With G₀W₀@r2SCAN + r2SCAN relaxation energies, we obtain for Pd_{Ti} in O6 Pb2 Ti1 Zr1 (R3m) (remark: less sure for a partly filled d or f shell; a charge may not be stable; the host's gap is unsure; not converged with the cell's size; not checked against measurements) a (0/−) thermodynamic transition level above the valence band edge of 2.16 eV. With r2SCAN+rVV10, we obtain for a Rh adatom on Al(100) (remark: the adatom is metastable, as it's lower once it enters or rearranges the surface; the adatom is partly embedded, or the surface buckles under it) a nearest-neighbor Al distance at the lowest-energy site of 2.32 Å, a z_ad − z_top(clean) at the lowest-energy site of -0.15 Å and an absolute value of the Hirshfeld-projected spin moment on the adatom, most stable site of 0.00 Bohr magnetons. Calculations on the B knock-on in B1 N1 (hexagonal BN structure, atom with 3 N neighbours, 192 atoms at 0 K, lattice from r2SCAN+rVV10, recoil direction [0.37 -1 0.63 0.62] (58° from a bond), passing 0.6 Å from the N atom 4.1 Å along the path) with r2SCAN molecular dynamics yield a highest kinetic energy reached by any atom except the primary knock-on atom after a recoil of 24.8 eV of 2.2 eV, a highest kinetic energy reached by any atom except the primary knock-on atom after a recoil of 29.7 eV of 3.1 eV, a highest kinetic energy reached by any atom except the primary knock-on atom after a recoil of 35.7 eV of 5.7 eV, a highest kinetic energy reached by any atom except the primary knock-on atom after a recoil of 39.1 eV of 7.2 eV and a highest kinetic energy reached by any atom except the primary knock-on atom after a recoil of 42.8 eV of 8.9 eV. With DD-PBE0, we obtain for Ge self-diffusion along the Σ9 (221)[1-10] symmetric tilt grain boundary in diamond-cubic Ge (net charge 0 e) (remark: not checked against measurements) a total activation energy for diffusion along [1-10] of 2.76 eV. With rev-vdW-DF2, we obtain for the reaction Al(C2H5)F2* → AlF2* + C2H5* on Al/Ru-terminated RuAl(110) (remark: this method puts whole depositions too far uphill) a reaction energy at infinite separation of the adsorbed species of -0.22 eV. With HISS, we obtain for the Sc_{Hf}-Cu_{i} complex in monoclinic HfO2 (M_tot = 1 μ_B at q = -1, M_tot = 0 μ_B at q = -2) (remark: one charge is never the lowest (negative U); this method missed its lab check) a (−/2−) thermodynamic transition level above the valence band edge of 5.65 eV and a (−/2−) thermodynamic transition level below the conduction band edge of 0.93 eV. Calculations on the Fe_{Ga}-F_{i} complex in wurtzite GaN (M_tot = 4 μ_B at q = 0, M_tot = 5 μ_B at q = -1) with HISS + one-dimensional multiphonon theory with HSE06 coupling (remark: the same atoms are lower as another defect; from an extrapolated curve; near or past the s-wave limit, so it only shows fast capture; such values missed their lab check badly, and real capture can be far faster) yield a direct multiphonon hole capture cross-section at 300 K, charge state -1 of 1e-13 cm². Calculations on an O vacancy near the interface of orthorhombic Hf0.5Zr0.5O2(100) on amorphous Al2O3 (mixed Al/Hf/Zr coordination (2/1/1), 0.1 Å inside a-Al2O3 from interface 2) with HSE06 (remark: one site in one model; a lower structure may be missing; this method missed its lab check; includes rebonding) yield a 1D configuration coordinate offset ΔQ, charge states +2/0 of 7.9 amu^½ Å. Calculations on a freestanding (001)-oriented monoclinic Hf0.5Zr0.5O2 (P21/c) thin film with a thickness of 6 cation layers (layer-ordered Hf/Zr, (2×1) surface cell, no adsorbates, 2 Sm on Hf sites with 1 O vacancy per 53 Å² cell, dopants in the middle layers) with LDA on r2SCAN+rVV10 geometries (remark: not checked against measurements; includes a rearrangement of a face; its sign can depend on which middle layer the dopants took) yield a change in vacuum level difference upon doping (initially higher-E_vac face minus initially lower-E_vac face) of -0.53 eV. With r2SCAN+rVV10, we obtain for the reaction Y-O-H* + Zr(NMe2)4 → Y-O-Zr(NMe2)3* + HNMe2 (next cycle's ligand exchange; following O-H* + YCp3 → O-Y(C5H5)2* + CpH and then O-Y(C5H5)2* + H2O → O-Y(C5H5)(OH)* + CpH and then O-Y(C5H5)(OH)* + H2O → O-Y(OH)2* + CpH; the grafted Y is bonded to three O and one OH of the surface) on α-cristobalite SiO2(101) with 4.9 single silanols per nm² (1.63 nm² cell) (remark: a surface group had already gained or lost an atom, unlike in the equation; the starting fragment isn't quite the equation's; charges from the smooth valence density) a Bader charge Q_B (reacting O, TS) of -1.34 e, a Bader charge Q_B (reacting H, TS) of 0.57 e, a Bader charge Q_B (reacting Zr, TS) of 2.41 e and a Bader charge Q_B (reacting N, TS) of -1.30 e. With r2SCAN+rVV10, we obtain for a supported Co_4 cluster on NH2- and NH-covered β-Si3N4(10-10) (4.5 and 4.5 per nm², respectively) (lowest-energy structure found, unreacted with the surface) (remark: this method missed its lab check; may include a change of the surface itself; an atom lies within the surface) an energy released per atom when isolated adatoms aggregate into the cluster (positive if exothermic) of 1.27 eV and an energy required to detach a single atom from the cluster onto the bare surface as an isolated adatom of 1.92 eV. Calculations on a free-standing (101) film of 5 cation layers cut from tetragonal (P42/nmc) Hf0.5Zr0.5O2 (indexed on a 3.6 × 3.6 × 5.2 Å cell, Hf and Zr in alternate planes, with 5 H2O taken up on each face per 45 Å² cell) with PBEsol on r2SCAN+rVV10 geometries (remark: not checked against measurements; it may have no barrier to the lower form; only metastable) yield an excess energy over the bulk monoclinic (P21/c) polymorph and free H2O molecules at 0 K of -66.1 meV per cation. Calculations on SiHCl2 on Si-terminated Mo3Si(110) with 8.9 Cl atoms per nm² preadsorbed (slab area 1.35 × 10⁻¹⁴ cm² per cell) with rev-vdW-DF2 (remark: the layer rearranges into a higher form than its reference, and a lower one may exist) yield a nearest-neighbour distance from adsorbate Si to surface Si of 2.29 Å, a minimum bond length from adsorbed-species silicon to surface molybdenum of 2.86 Å, a minimum bond length from adsorbed-species hydrogen to surface molybdenum of 1.98 Å, a minimum bond length from adsorbed-species chlorine to surface molybdenum of 2.53 Å, a largest Cl-Si bond length inside the adsorbate of 2.13 Å and a d(Si–H) in the adsorbate of 1.57 Å. With r2SCAN ΔSCF, we obtain for an added C atom (bonded to 1 Ta at 1.95 Å and 3 Hf at 2.19 to 2.37 Å; 2.2 Å into the monoclinic HfO2(001) from the electrode's outer plane) at C on O's site (2.2 Å into the monoclinic HfO2(001) from the electrode's outer plane) in a stack of TaN(001)/monoclinic HfO2(001)/TaN(001) (remark: atoms' shifts narrowly missed their lab check; one small model of the interface; the stack has a lower, rebuilt form; the oxide's binding energies are probably too high) a C 1s BE (vs. E_F, calibrated to one measured line) of 281.72 eV. With ωB97M-V//ωB97X-D3(BJ), we obtain for the gas-phase protolysis ScCl3 + CH3C(O)OH → Sc(CH3C(O)O)Cl2 + HCl (remark: this method missed its lab check on activation energies; the saddle lies below the separated products) an enthalpy of activation at 298 K (singlet pathway, from separated reactants) of -80.4 kJ/mol. With ωB97X-D3(BJ), we obtain for gaseous Mo(CO)5(py)⁻ (doublet, anion of: pentacarbonyl(pyridine)molybdenum) a net Hirshfeld charge on the Mo atom of 0.24 e, a minimum Hirshfeld fragment charge of one carbonyl ligand of -0.25 e, a most positive stockholder (Hirshfeld) charge on a single carbon monoxide ligand of -0.10 e, a HPA charge on the py ligand of -0.59 e, a Hirshfeld spin population on the Mo atom of -0.01 and a lowest net spin N_α − N_β on one CO ligand (Hirshfeld partitioning) of 0.01. With r²SCAN, we obtain for the Cl_{Se}-Mo_{W} complex in 2H-WSe2 (P6_3/mmc) (2H polytype, at the measured lattice, charge +1, atom: Mo with 1 Cl at 2.47 Å and 5 Se at 2.52 to 2.53 Å, part of the defect) a ground-state q_Bader(Mo) of 1.01 e. Calculations on Li on Zn's site in MgZn7Se8 (F-43m) (an ordered alloy, on the 4b site with 4 Se neighbours at a mean 2.47 Å, with the pure elements as reservoirs) with rev-vdW-DF2 with HSE06 band edges (remark: not checked against measurements) yield a midgap formation energy of -0.43 eV and a most stable charge state with the Fermi level at midgap of -1 e. With HSE06+D3(BJ)//r2SCAN+rVV10, we obtain for the Sb cluster of 6 atoms on the hydroxylated α-Al2O3(0001) surface, with 15.3 bridging OH per nm² (not reacted with the substrate) (remark: the same calculation in r2SCAN+rVV10 missed its lab check; the flat form isn't level) an energy change on going from the flat-lying to the heaped or upright form of -1.79 eV. With PBEsol, we obtain for a single Sb adatom on 4H-SiC(0001), with one H on each top Si atom (unreacted with the surface) (remark: the same calculation in r2SCAN+rVV10 missed its lab check; rests on an intact structure that is metastable against reacting with the surface) an adatom adsorption energy vs. free atom, sign chosen so that positive means bound of 0.07 eV. With rev-vdW-DF2, we obtain for SiH3SiH2 coadsorbed with acac on Mo(321) (acac preadsorbed at 1.8 nm⁻²) (1.67 nm² cell, acac: acetylacetonate) (remark: this method missed its lab check on clean surfaces; an adsorbate has partly split; an adsorbed state may be short-lived; the layer has a lower arrangement that the search missed; the clean surface was searched harder than the layer; the clean surface's cell may differ in width) an adsorption energy relative to that on the clean surface (positive = destabilized) of 0.95 eV. Calculations on the Al_{Ge}-v_{O} complex in alpha-quartz GeO2 (most stable configuration of each charge state) with HSE06 (remark: the supercell may bias an open shell's anisotropy; it may have changed its form; not checked against measurements) yield a (+1/0) charge transition level above the VBM at +2% biaxial strain in the (001) plane of 3.233 eV. With ωB97X-D3(BJ), we obtain for the gas-phase protolysis SiCl(CH3)3 + CH3C(O)OH → SiCl(CH3)2(OC(CH3)(O)) + CH4 a Si–C interatomic distance for the bond that reacts in the first reactant of 1.86 Å, a Mayer bond order of the reacting Si-C bond in the first reactant of 1.15, a q(Si) (Hirshfeld, reactant 1) of 0.39 e, a bond distance d(H–O) (reactant 2, reacting bond) of 0.97 Å and a second-reactant Mayer bond order for the H–O bond that undergoes reaction of 0.95. Calculations on Bi on Y's site in cubic Y2O3 (Ia-3) (on the Y site with 6 O neighbours at a mean 2.28 Å, net spin 1 μB at charge -1 and 0 μB at charge -2, in a metastable form at charge -2) with HISS (remark: one charge is never the lowest (negative U)) yield a mass-weighted lattice relaxation ΔQ between the -1 and -2 charge states of 6.73 amu^½ Å and a max. atomic displacement, -1/-2 of 0.44 Å. Calculations on an isolated Ni adatom at the B-type step (triangular microfacet) on Zr(0001) with transition-state theory on RPBE with PBEsol's prefactor (remark: the same calculation in r2SCAN+rVV10 missed its lab check on barriers; the adatom is metastable, as it's lower once it enters or rearranges the surface; the program warned about an electronic state; the slab's magnetism may be an artefact) yield a rate constant k(25 °C) per path for hops along the step's lower edge of 9.4e+10 s⁻¹. Calculations on an N vacancy with added 2 F near the interface of SiO2 on the polar faces of Al0.25Ga0.75N (1.3 Å into the Al0.25Ga0.75N from interface 1, the metal face, (0001), of Al0.25Ga0.75N against SiO2) with HSE06 (remark: one site in one model; this method missed its lab check) yield an isotropic Ga-69 hyperfine coupling constant of the atom with the largest spin density, charge state 0 of 5206.4 MHz. Calculations on the reaction C-C + HBr → C-Br + H-C of one molecule with one C-C bond in a-C:H with a hydrogen content of 36 at.% (simulation cell C96H54) (transition state, at a typical 1.58 Å C–C bond, attacked C bonded to 2 H and 2 C, leaving C to 1 H and 3 C at 101°, 106° and 113° to the bond) with r2SCAN+rVV10 (remark: the glass is a bond-switching model; the highest of 2 saddles) yield a net atomic charge on the attacked C (Bader) of -0.15 e, a QTAIM charge of the leaving C atom of 0.01 e, a QTAIM charge of the molecule's Br atom of -0.35 e and a net Bader charge on the transferring H of 0.24 e. With r2SCAN+rVV10//rev-vdW-DF2, we obtain for the reaction AlF* → Al* + F* on Al-terminated D023-ZrAl3(110) (remark: the same calculation in rev-vdW-DF2 missed its lab check) an energy barrier for the surface reaction from the adsorbed initial state of 0.44 eV and an apparent activation energy relative to the gas-phase reactant of -1.71 eV. With HSE06 ΔSCF on r2SCAN geometries, we obtain for the Be_{Ga}-O_{As} complex in zincblende GaAs (F-43m) (charge 0, atom: O with 3 Ga at 2.01 Å, part of the defect) (remark: such values missed their lab check; one k-point can split like atoms by about 0.3 eV) an O 1s core-level shift with respect to O_As in the +1 charge state of -0.21 eV. Calculations on a Zn atom (bonded to 4 O and 1 H; to 4 O without the defect; 1.92 Å from the defect) at interstitial H (charge -1; as H on metal; nearest metals Zn at 1.5 Å, Zn at 1.8 Å, Zn at 1.9 Å, Zn at 2.9 Å and Zn at 3.4 Å) in amorphous In-Ga-Zn-O (In:Ga:Zn = 2:1:3) with r²SCAN (remark: not checked against measurements; a learned potential made the glass; usually not the lowest form at this charge; includes a lasting rearrangement of the glass; without the cell's charged background, about 0.2 eV higher per unit of positive charge; with the core hole its sign may differ) yield a Zn 1s binding energy shift without final-state effects, relative to the Zn average in the defect-free film of 0.05 eV and a Zn 1s binding energy shift without final-state effects, relative to the same atom in the absence of the defect of -0.12 eV. With HSE06, we obtain for interstitial Na near the interface of HfO2/SiO2 on Si(001) (model 2) (2.8 Å into the amorphous SiO2 from interface 3, the second interface of SiO2 with HfO2, bonded to 2 O at charge +1) (remark: one site in one model) an integrated spin density in charge state +1 of 0.00 Bohr magnetons, a length of the shortest bond formed by the Na atom, with O, charge state +1 of 2.431 Å and an IAO charge of the Na atom, charge state +1 of 0.87 e. Calculations on an O atom (bonded to 3 In and 1 Ga; 3.88 Å from the defect) at interstitial H (charge +1; as a hydroxyl; nearest metals Zn at 2.3 Å, In at 2.4 Å, In at 2.6 Å, In at 2.7 Å and In at 3.5 Å) in amorphous In-Ga-Zn-O (In:Ga:Zn = 3:2:1) with HSE06 on r2SCAN geometries (remark: such values missed their lab check; a learned potential made the glass) yield a nuclear quadrupole coupling constant C_Q of ¹⁷O of 3.47 MHz.